Simulation summary

We ran WC on TaTiPtAl$_3$ in P6$_3$mc (remark: doubtful: it includes the strain energy of another functional's geometry) and found that its energy of mixing from Ta2PtAl3 and Ti2PtAl3 in the P63/mmc structure is 13.53 meV/atom.

We ran vdW-DF-cx on Rb$_4$RhO$_4$ in C2/m and found that its formation energy is -1.38 eV/atom.

We ran r²SCAN on Sr$_3$Nb$_2$O$_8$ in R-3m and found that its volume is 15.7 Å³/atom.

We ran r²SCAN+rVV10 on Mo$_4$NiCuAl$_{10}$ in Pmmm and found that its density of states within about 0.4 eV of the Fermi level is 0.423 states/eV per atom.

We ran HSE06 on the (110) surface plane of full-Heusler Sr$_2$AuBi (t$_{film}$ = 8.3 Å) and found that its electron affinity is 3.07 eV.

When Ag2Cu2Al in P3m1 is calculated with PBEsol, the density of states within about 0.4 eV of the Fermi level is 0.274 states/eV per atom.

When the (001) surface plane of IrAsTe in P2$_1$3 (t$_{film}$ = 12.3 Å) is calculated with HISS (remark: doubtful: it includes the strain energy of another functional's geometry), the surface energy is 1.31 J/m2.

When BaCo$_3$NiO$_8$ in R-3m is calculated with HSE06 (remark: doubtful: the k-points may have missed a band edge, or a crossing of bands), the theoretical gap between filled and empty levels is 0.894 eV.

When a neutral missing iodine atom (next to 2 Cd and 1 Sn) in CdSn$_2$I$_6$ in C2/m (27-atom cell, μ$_i$ = μ$_i$(pure element)) is calculated with PET-OMAD-S (machine-learned potential) (remark: doubtful: it includes the strain energy of another functional's geometry), the formation energy is 2.19 eV.

When an ultrathin sheet of SnPtSe$_4$ in C2/m (number of layers: 1) is calculated with HSE06, the theoretical smallest direct gap is 1.946 eV.

When iridium on the cobalt site in MgLa$_2$CoO$_6$ in R-3 (substituted fraction x = 1/4) is calculated with r²SCAN+rVV10, the substitution energy is 0.94 eV.

When the (11-20) surface of TiNb3C3 in R3m (7.7 Å film) is calculated with r²SCAN, the work function is 3.47 eV.